According to r2SCAN+rVV10, a surface Si atom (bonded to H and 2 Si, and to F of the adsorbate; 1.6 Å below the adsorbate-free surface's top heavy atom) beside reacted XeF2 (split into Xe (with no bond to the surface) and 2 × F (on Si)) on (2×1)-reconstructed Si(100) surface with one Si–NH2 and one Si–H per dimer, all Si–NH2 on the same side of the row (coverage 0.85 per nm²) (remark: other products may be lower) has a silicon–hydrogen bond length of 1.50 Å, an interatomic distance between bonded Si atoms of 2.35 Å and a r(Si_surf–F_ads) of 1.61 Å.